monoclinic Ni$_5$CuSc$_2$Ge (Cm, monoclinic) by DFT (PBEsol) → volume 13.2 Å³/atom
La2Ru3Co (R-3m), neutral O interstitial, 24-atom cell by r2SCAN meta-GGA → density of states within about 0.4 eV of the Fermi level 0.908 states/eV per atom, spin polarisation near the Fermi level -14.83 %, net spin moment of the cell 3.595 μB, largest spin moment on one atom 1.498 μB